First-principles data

Calculations on rutile NiF2 in #136 (+3% biaxial strain in the (001) plane) with PBEsol (remark: doubtful; without LO-TO splitting) yield a highest Γ-point phonon frequency of 385 cm^-1.
With rev-vdW-DF2, we obtain for the chromium vanadium chloride CrVCl6 in #146 a highest spin moment of any atom of 2.752 Bohr magnetons.